First-principles data

compound & space group & system & functional & result & lab value \\
\hline
RhSn₂ & I4/mcm & spin polarization neglected & DFT (r2SCAN) & density 9.56 g/cm³; cohesive energy 4.34 eV/atom; states at Fermi level 0.39 per eV per atom & RhSn2 (CoGe2 type): density 9.39 g/cm³ (low-temperature form) \\
ScNi₅ & P6/mmm & - & DFT (r2SCAN) & density 7.51 g/cm³; energy above competing phases 13 meV/atom; cohesive energy 4.79 eV/atom; states at Fermi level 0.71 per eV per atom & - \\
Rb2SnAs2 & Ibam & - & r2SCAN+rVV10 & density 4.06 g/cm³; energy above competing phases -7 meV/atom; cohesive energy 2.80 eV/atom & - \\
TiAl5 & Cmmm & - & DFT (r2SCAN) & density 3.21 g/cm³; energy above competing phases 79 meV/atom; cohesive energy 3.99 eV/atom; states at Fermi level 0.66 per eV per atom & - \\
MnPd₅Si & P4/mmm & - & DFT (r2SCAN) & density 9.70 g/cm³; energy above competing phases 3 meV/atom; cohesive energy 4.59 eV/atom; states at Fermi level 0.31 per eV per atom & - \\
SnGe₂O₆ & P3̄1m & - & r2SCAN+rVV10 & density 6.61 g/cm³; cohesive energy 5.09 eV/atom & - \\
UMn₂Si₂ & I4/mmm & - & DFT (r2SCAN) & density 8.07 g/cm³; energy above competing phases -73 meV/atom; cohesive energy 4.73 eV/atom; states at Fermi level 0.38 per eV per atom & - \\
RaLaAuS₃ & Cmcm & - & r2SCAN+rVV10 & density 6.89 g/cm³; energy above competing phases 18 meV/atom; cohesive energy 5.02 eV/atom & - \\
MnSbS₃ & C2/m & - & r2SCAN+rVV10 & density 4.16 g/cm³; energy above competing phases 204 meV/atom; cohesive energy 3.51 eV/atom & - \\
PtSb₁₅Si₁₆Te₄₈ & P1 & - & r2SCAN+rVV10 & density 5.56 g/cm³; energy above competing phases 17 meV/atom; cohesive energy 3.20 eV/atom; states at Fermi level 0.00 per eV per atom & - \\
MnRu₃ & P6₃/mmc & - & OFR2 & density 11.50 g/cm³; states at Fermi level 1.05 per eV per atom & - \\
Sc₃AsTe₂ & R3̄m & - & DFT (r2SCAN) & density 5.42 g/cm³; energy above competing phases 6 meV/atom; cohesive energy 4.72 eV/atom; states at Fermi level 0.72 per eV per atom & - \\
BaPr₂NiO₅ & Immm & - & r2SCAN+U & density 6.78 g/cm³; energy above competing phases -20 meV/atom & - \\
Mg2HgZn2Se5 & I-4m2 & - & r2SCAN+rVV10 & density 5.13 g/cm³; energy above competing phases 27 meV/atom; cohesive energy 3.06 eV/atom & - \\
SmGeO & R3̄m & - & vdW-DF3-opt2 & density 7.14 g/cm³; energy above competing phases 6 meV/atom & - \\
PbBi₂Se₄ & R3̄m & - & r2SCAN+rVV10 & density 7.70 g/cm³; cohesive energy 3.22 eV/atom & - \\
Ta7Mo5 & Cmmm & - & DFT (r2SCAN) & density 14.29 g/cm³; energy above competing phases 59 meV/atom; cohesive energy 7.11 eV/atom; states at Fermi level 0.77 per eV per atom & - \\
Mg₂MoO₄ & P4₁22 & - & r2SCAN+U & density 4.39 g/cm³; energy above competing phases 30 meV/atom & - \\
Ti₂SiC MAX phase & - & - & DFT (PBEsol) & density 4.48 g/cm³; energy above competing phases 15 meV/atom; states at Fermi level 0.38 per eV per atom & - \\
Nb₂PdTe₆ & C2/m & - & vdW-DF-cx & density 7.50 g/cm³; energy above competing phases 25 meV/atom; states at Fermi level 0.23 per eV per atom & - \\
Cu₂CdSnTe₂S₂ & Fmm2 & - & DFT (r2SCAN) & density 5.52 g/cm³; energy above competing phases 58 meV/atom; cohesive energy 3.17 eV/atom & - \\
Hf5ZrC4 & C2/m & - & DFT (r2SCAN) & density 11.41 g/cm³; energy above competing phases 78 meV/atom; cohesive energy 7.68 eV/atom; states at Fermi level 0.59 per eV per atom & - \\
Sr23PdSn4O32 & P2/m & no spin & r2SCANh & density 5.04 g/cm³ & - \\
Cs₂NiO₂ & I4/mmm & - & r2SCAN+U & density 4.50 g/cm³; energy above competing phases -33 meV/atom & - \\